DFT results

aqueous H3O⁺-assisted hydrolysis of the B-N bond of the B(NH2)2-NHB(NH2)2 cluster, a model of boron nitride, 3 additional explicit water molecules, 1 M etchant, associative mechanism by PBE0-D3(BJ)/SMD//B3LYP-D4 (remark: this method missed its lab check; probably overstates the barrier, as another protonated group would leave first) → Gibbs energy barrier at 25 °C (largest rise from the reactants or any minimum reached first) 51.7 kJ/mol, log10 of the Eyring rate per bond in s⁻¹ (25 °C, 1 mol/L of etchant) 3.7
Ga(OH)2(H2O)-OZn(OH)(H2O)2 + H3PO4 reaction in water (Ga-O cleavage, cluster model of In, Ga, Zn or Sn oxide, e.g. IGZO, ITO), explicit solvation by 3 extra H2O, etchant conc. 1 M, alternate mechanism to the lowest found, via initial addition of the new ligand to the metal by ωB97M-V/C-PCM//B3LYP-D4 (remark: this method missed its lab check; the metal has fewer neighbors than in many solids, so may react far more easily than its film; the metal may hold too few waters; ωB97M-V's barriers on metals are below measured ones; forms with a further bridge, which can be much lower, were left out) → Gibbs energy barrier at 25 °C (largest rise from the reactants or any minimum reached first) 62.8 kJ/mol
aqueous Ti(OH)F2-OTi(OH)3 + HF + H3O⁺ reaction (Ti–O cleavage, TiO2 cluster model), microsolvated by 3 additional waters, etchant at 1 mol L⁻¹ with its components already associated, alternative to the lowest-energy path found, new group first adds to the metal by r2SCAN-D4/SMD//B3LYP-D4 (remark: this method missed its lab check; the metal has fewer neighbors than in many solids, so may react far more easily than its film; the metal may hold too few waters; ωB97M-V's barriers on metals are below measured ones; forms with a further bridge, which can be much lower, were left out) → Gibbs energy barrier at 25 °C (largest rise from the reactants or any minimum reached first) 68.9 kJ/mol
the aqueous oxidation of the Ga-As bond of Ga(OH)2(H2O)-AsH2 (a cluster model of GaAs) by H2O2, 6 further explicit waters, etchant at 1 mol/L, an alternative to the lowest path found, one-step oxidation by r2SCAN-D4/SMD//B3LYP-D4 (remark: this method missed its lab check; a closed shell was kept, though an open one is lower; the metal has fewer neighbors than in many solids, so may react far more easily than its film; the metal may hold too few waters; ωB97M-V's barriers on metals are below measured ones) → Gibbs energy barrier at 25 °C (largest rise from the reactants or any minimum reached first) 57.3 kJ/mol
hydrolysis of the Ga–As bond in the GaAs cluster model Ga(OH)2(H2O)-AsH2 by H2O in aqueous solution, pure-water hydrolysis, 3 explicit water molecules added by LC-ωPBE-D3(BJ)/SMD//B3LYP-D4 (remark: this method missed its lab check; the metal has fewer neighbors than in many solids, so may react far more easily than its film; the metal may hold too few waters; ωB97M-V's barriers on metals are below measured ones) → Gibbs energy barrier at 25 °C (largest rise from the reactants or any minimum reached first) 61.4 kJ/mol, log10 of the Eyring rate per bond in s⁻¹ (25 °C, in pure water) 2.0
B-N bond hydrolysis of B(NH2)(OH)-NHB(NH2)2 (BN cluster model) in water, +3 explicit H2O, pure H2O, associative by LC-ωPBE-D3(BJ)/SMD//B3LYP-D4 (remark: this method missed its lab check) → Gibbs energy barrier at 25 °C (largest rise from the reactants or any minimum reached first) 78.3 kJ/mol, log10 of the Eyring rate per bond in s⁻¹ (25 °C, in pure water) -0.9
HF2⁻-induced splitting of the Si–N bond of the water-solvated silicon nitride cluster SiF3-N(SiH3)2, 6 additional explicit water molecules, 1 M etchant, associative mechanism by ωB97M-V/C-PCM//B3LYP-D4 (remark: this method missed its lab check; rough, as its top isn't a saddle; ωB97M-V's Si-N barriers are far below those from measured etch rates) → Gibbs energy barrier at 25 °C (largest rise from the reactants or any minimum reached first) 39.1 kJ/mol, log10 of the Eyring rate per bond in s⁻¹ (25 °C, 1 mol/L of etchant) 5.9
Si–O bond cleavage in Si(OSiH3)F2-OSiH3 (a cluster model of SiO2) by F⁻ in aqueous solution, 6 additional explicit water molecules, 1 M etchant, associative mechanism by ωB97M-V/C-PCM//B3LYP-D4 (remark: this method missed its lab check) → Gibbs energy barrier at 25 °C (largest rise from the reactants or any minimum reached first) 46.7 kJ/mol, log10 of the Eyring rate per bond in s⁻¹ (25 °C, 1 mol/L of etchant) 4.6